Simulation summary

| formula | case | theory | remark | quadrupole coupling C_Q of ²H [MHz] | field-gradient asymmetry η |
|---|---|---|---|---|---|
| amorphous InGaZnO4 (a-InGaZnO4) | H atom (of a hydroxyl; nearest O at 0.994 and 1.64 Å; its O has Zn at 2.00 Å (which has 5 O), Zn at 2.07 Å (4 O), In at 2.16 Å (6 O)) at interstitial H (charge +1; as a hydroxyl; nearest metals Zn at 2.3 Å, Zn at 2.4 Å, Zn at 2.5 Å, In at 2.5 Å and In at 2.7 Å) | HSE06 on r2SCAN geometries | such values missed their lab check, which had only other elements; a learned potential made the glass | 0.201 | 0.04 |
| amorphous In-Ga-Zn oxide (In:Ga:Zn = 2:2:1) | H atom (of a hydroxyl; nearest O at 1.044 and 1.34 Å; its O has Zn at 1.93 Å (which has 4 O), In at 2.13 Å (6 O), In at 2.29 Å (5 O)) at interstitial H (charge -1; as a hydroxyl; nearest metals Zn at 2.3 Å, Ga at 2.4 Å, Ga at 2.4 Å, In at 2.8 Å and In at 2.9 Å) | LAK on r2SCAN geometries | such values missed their lab check, which had only other elements; a learned potential made the glass; it may ionize in a larger cell; metals trap two of the electrons, and in HSE06 such forms are almost never as stable as charge +1 | 0.110 | 0.16 |
| a-In–Ga–Zn–O with cation ratio In:Ga:Zn = 2:1:1 | H atom (neighbours Ga at 1.90 Å (which has 4 O), In at 2.01 Å (6 O); nearest O at 2.42 and 2.50 Å) at interstitial H (charge -1; as H on metal; nearest metals Ga at 1.9 Å, In at 2.0 Å, Zn at 2.5 Å, In at 3.0 Å and In at 3.1 Å) | LAK on r2SCAN geometries | such values missed their lab check, which had only other elements; a learned potential made the glass; usually not the lowest form at this charge | 0.032 | 0.69 |
| a-In–Ga–Zn–O with cation ratio In:Ga:Zn = 1:3:6 | H atom (of a hydroxyl; nearest O at 0.982 and 1.76 Å; its O has Zn at 1.92 Å (which has 4 O), Zn at 2.05 Å (3 O)) at interstitial H (charge -1; as a hydroxyl; nearest metals Zn at 2.5 Å, Zn at 2.5 Å, Zn at 2.6 Å, Zn at 2.8 Å and Zn at 3.0 Å) | HSE06 on r2SCAN geometries | such values missed their lab check, which had only other elements; a learned potential made the glass; it may ionize in a larger cell; metals trap two of the electrons, and in HSE06 such forms are almost never as stable as charge +1 | 0.238 | 0.07 |
| amorphous indium gallium oxide with an atomic In:Ga ratio of 1:1 | H atom (neighbours Ga at 1.62 Å (which has 3 O), Ga at 1.89 Å (4 O); nearest O at 2.50 and 2.69 Å) at an O vacancy holding one H (charge -1; as H on metal; the missing O was bonded to 1 In and 2 Ga; nearest metals Ga at 1.9 Å, Ga at 2.0 Å, In at 2.2 Å, In at 3.1 Å and Ga at 3.2 Å) | HSE06 on r2SCAN geometries | such values missed their lab check, which had only other elements; a learned potential made the glass; it may ionize in a larger cell; metals trap two of the electrons, and in HSE06 such forms are almost never as stable as charge +1 | 0.085 | 0.11 |
| a-In–Ga–Zn–O with cation ratio In:Ga:Zn = 2:3:1 | H atom (of a hydroxyl; nearest O at 0.990 and 1.62 Å; its O has Ga at 1.86 Å (which has 4 O), Ga at 2.18 Å (5 O)) at interstitial H (charge -1; as a hydroxyl; nearest metals Ga at 2.5 Å, Ga at 2.6 Å, Ga at 2.6 Å, In at 2.9 Å and In at 2.9 Å) | HSE06 on r2SCAN geometries | such values missed their lab check, which had only other elements; a learned potential made the glass; it may ionize in a larger cell; metals trap two of the electrons, and in HSE06 such forms are almost never as stable as charge +1 | 0.213 | 0.05 |
| a-In–Ga–Zn–O with cation ratio In:Ga:Zn = 1:1:2 | H atom (neighbours Zn at 1.65 Å (which has 3 O), Zn at 1.69 Å (3 O); nearest O at 2.69 and 2.83 Å) at an O vacancy holding one H (charge -1; as H on metal; the missing O was bonded to 1 In, 1 Ga and 2 Zn; nearest metals Zn at 1.9 Å, Zn at 1.9 Å, In at 2.5 Å, Ga at 2.9 Å and In at 3.4 Å) | r²SCAN | such values missed their lab check, which had only other elements; a learned potential made the glass; it may ionize in a larger cell; metals trap two of the electrons, and in HSE06 such forms are almost never as stable as charge +1; includes a lasting rearrangement of the glass | 0.060 | 0.55 |
| amorphous gallium zinc oxide with an atomic Ga:Zn ratio of 1:5 | H atom (of a hydroxyl; nearest O at 0.993 and 1.78 Å; its O has Zn at 1.92 Å (which has 4 O), Zn at 2.03 Å (4 O), Zn at 2.14 Å (4 O)) at interstitial H (charge -1; as a hydroxyl; nearest metals Zn at 2.4 Å, Zn at 2.4 Å, Zn at 2.6 Å, Zn at 2.6 Å and Zn at 2.7 Å) | HSE06 on r2SCAN geometries | such values missed their lab check, which had only other elements; a learned potential made the glass; metals trap two of the electrons, and in HSE06 such forms are almost never as stable as charge +1; includes a lasting rearrangement of the glass | 0.212 | 0.07 |
| a-In–Ga–Zn–O with cation ratio In:Ga:Zn = 1:3:2 | H atom (of a hydroxyl; nearest O at 0.971 and 2.23 Å; its O has Zn at 2.04 Å (which has 4 O), In at 2.13 Å (5 O), Zn at 2.36 Å (5 O)) at interstitial H (charge +1; as a hydroxyl; nearest metals Zn at 2.4 Å, Zn at 2.5 Å, In at 2.6 Å, Zn at 2.7 Å and Zn at 3.0 Å) | HSE06 on r2SCAN geometries | such values missed their lab check, which had only other elements; a learned potential made the glass | 0.284 | 0.04 |
| amorphous In-Ga-Zn oxide (In:Ga:Zn = 2:1:2) | H atom (neighbours Ga at 1.68 Å (which has 4 O), Zn at 1.94 Å (3 O), In at 2.36 Å (5 O); nearest O at 2.75 and 2.79 Å) at an O vacancy holding one H (charge +1; as H on metal; the missing O was bonded to 1 In, 1 Ga and 1 Zn; nearest metals Ga at 1.8 Å, Zn at 1.9 Å, In at 2.2 Å, In at 3.5 Å and Ga at 3.5 Å) | r²SCAN | such values missed their lab check, which had only other elements; a learned potential made the glass | 0.058 | 0.39 |
| amorphous indium zinc oxide with an atomic In:Zn ratio of 2:1 | H atom (of a hydroxyl; nearest O at 1.011 and 1.54 Å; its O has Zn at 2.00 Å (which has 4 O), In at 2.18 Å (6 O), In at 2.26 Å (6 O)) at interstitial H (charge +1; as a hydroxyl; nearest metals Zn at 2.3 Å, In at 2.6 Å, In at 2.7 Å, In at 2.8 Å and In at 2.8 Å) | HSE06 on r2SCAN geometries | such values missed their lab check, which had only other elements; a learned potential made the glass | 0.166 | 0.09 |
| amorphous In2O3 | H atom (of a hydroxyl; nearest O at 0.992 and 1.81 Å; its O has In at 2.19 Å (which has 5 O), In at 2.34 Å (6 O), In at 2.37 Å (6 O)) at interstitial H (charge -1; as a hydroxyl; nearest metals In at 2.6 Å, In at 2.7 Å, In at 3.0 Å, In at 3.2 Å and In at 3.2 Å) | HSE06 on r2SCAN geometries | such values missed their lab check, which had only other elements; a learned potential made the glass; it may ionize in a larger cell; metals trap two of the electrons, and in HSE06 such forms are almost never as stable as charge +1; includes a lasting rearrangement of the glass | 0.218 | 0.08 |